First-principles data

Measurements on Hf (hcp, P63/mmc) find a bulk modulus of 109 GPa (polycrystal, 298 K). Within PET-MAD-S 1.6 (machine-learned potential), hafnium metal in P6/mmm is found to have a bulk modulus of 92 GPa. Within MACE-MPA-0 (machine-learned potential), copper zinc oxide (CuZn5O6) in P31m is found to have a bulk modulus of 126 GPa.